{"compound": "PdGeSe4", "space_group": "P2/m", "method": "MS1", "remark": "doubtful: it includes the strain energy of another functional's geometry", "formation enthalpy [eV/atom]": -0.24}
{"compound": "TaIr", "space_group": "Pmma", "method": "DFT (r2SCAN)", "formation enthalpy [eV/atom]": -0.63}
{"compound": "Ba3In2P4", "space_group": "C2/c", "method": "DFT-PBEsol", "formation enthalpy [eV/atom]": -0.83}
{"compound": "TiSn2Se6", "space_group": "R-3", "method": "r2SCAN+D3(BJ)", "formation enthalpy [eV/atom]": -0.66}
{"compound": "Sc6Sn2O", "space_group": "P-3m1", "method": "r2SCAN+rVV10", "remark": "doubtful: it includes the strain energy of another functional's geometry", "formation enthalpy [eV/atom]": -1.19}
{"compound": "ZnGa2GeO6", "space_group": "R3", "method": "DFT (LDA)", "formation enthalpy [eV/atom]": -2.15}
{"compound": "Hf2TiCrN4", "space_group": "Imma", "system": "Imma-ordered, unlike-pair fraction 62%", "method": "DFT-PBEsol", "formation enthalpy [eV/atom]": -1.56}
{"compound": "Mg3Lu4Ga", "space_group": "P4/mmm", "method": "DFT (r2SCAN)", "formation enthalpy [eV/atom]": -0.21}
{"compound": "UPt2Si2", "space_group": "I4/mmm", "method": "hybrid DFT (HSE06)", "remark": "doubtful: it includes the strain energy of another functional's geometry", "formation enthalpy [eV/atom]": -1.02}
{"compound": "ScCuGa2", "space_group": "Cmcm", "method": "DFT-PBEsol", "formation enthalpy [eV/atom]": -0.52}
{"compound": "Pb5S2Se2Te", "space_group": "C2/m", "method": "PET-OMat-S (machine-learned potential)", "formation enthalpy [eV/atom]": -0.51}
{"compound": "Ba4AgAu2Bi", "space_group": "R3m", "system": "R3m-ordered, unlike-pair fraction 75%", "method": "hybrid DFT (HSE06)", "remark": "doubtful: it includes the strain energy of another functional's geometry", "formation enthalpy [eV/atom]": -0.68}
{"compound": "AgIrS2", "space_group": "P-3m1", "method": "DFT (r2SCAN)", "formation enthalpy [eV/atom]": -0.30}
{"compound": "LuCu4", "space_group": "I4/m", "method": "DFT-PBEsol", "formation enthalpy [eV/atom]": -0.13}
{"compound": "Mn2P", "space_group": "I4/mcm", "method": "AM05", "remark": "doubtful: it includes the strain energy of another functional's geometry", "formation enthalpy [eV/atom]": -0.44}
{"compound": "Ta2Nb4As3Sb3", "space_group": "Cm", "method": "PET-OMAD-S (machine-learned potential)", "formation enthalpy [eV/atom]": -0.41}
{"compound": "NaLaIn2I6", "space_group": "R3", "method": "SCAN", "remark": "doubtful: it includes the strain energy of another functional's geometry", "formation enthalpy [eV/atom]": -1.31}
{"compound": "Cr3Sn", "space_group": "Pm-3n", "method": "hybrid DFT (HSE06)", "formation enthalpy [eV/atom]": 1.14}
{"compound": "Mn3Si", "space_group": "P63/mmc", "method": "DFT (LDA)", "remark": "not the ground state; doubtful", "formation enthalpy [eV/atom]": -0.25, "experiment": "Mn3Si (Fm-3m): formation enthalpy = -137 kJ/mol, or -0.356 eV/atom (298 K)"}
{"compound": "KAsS3", "space_group": "Immm", "method": "mBEEF", "remark": "doubtful: it includes the strain energy of another functional's geometry", "formation enthalpy [eV/atom]": -0.60}
{"compound": "LaGaH6", "space_group": "R-3m", "method": "MACE-MPA-0 (machine-learned potential)", "formation enthalpy [eV/atom]": -0.19}
{"compound": "LiSc2BiO6", "space_group": "R3", "system": "R3-ordered, unlike-pair fraction 12%", "method": "hybrid DFT (HSE06)", "formation enthalpy [eV/atom]": -2.34}
{"compound": "Ga5P3As2", "space_group": "C2", "method": "PET-MAD-S 1.6 (machine-learned potential)", "formation enthalpy [eV/atom]": -0.48}
{"compound": "Pb3SSeTe", "space_group": "Imm2", "method": "PET-OMAD-S (machine-learned potential)", "formation enthalpy [eV/atom]": -0.46}
{"compound": "La4PtZn2Pd", "space_group": "Pmm2", "method": "DFT-PBEsol", "formation enthalpy [eV/atom]": -0.58}
{"compound": "Ca2Pb", "space_group": "Pnma", "method": "DFT-PBEsol", "remark": "doubtful: it relaxed to a cell whose proportions differ from the given one's by over 8%", "formation enthalpy [eV/atom]": -0.61, "experiment": "formation enthalpy = -209.2 kJ/mol, or -0.7227 eV/atom (orthorhombic, 298 K)"}
{"compound": "Sc6Bi2SbS3", "space_group": "C2/m", "method": "N12", "remark": "doubtful: it includes the strain energy of another functional's geometry", "formation enthalpy [eV/atom]": -1.16}
{"compound": "Mg2CdSnSe4", "space_group": "Fmmm", "method": "SevenNet-l3i5 (machine-learned potential)", "formation enthalpy [eV/atom]": -0.79}
{"compound": "Rb3AgH4", "space_group": "Imm2", "method": "hybrid DFT (HSE06)", "formation enthalpy [eV/atom]": -0.09}
{"compound": "TaNb2Cu2Al7", "space_group": "Cm", "method": "DFT (r2SCAN)", "formation enthalpy [eV/atom]": -0.26}
{"compound": "SrPd3Li2", "space_group": "P6/mmm", "method": "SCAN", "formation enthalpy [eV/atom]": -0.56}
{"compound": "CoNi2Pd3", "space_group": "R32", "method": "rev-vdW-DF2", "remark": "doubtful: it includes the strain energy of another functional's geometry", "formation enthalpy [eV/atom]": 0.10}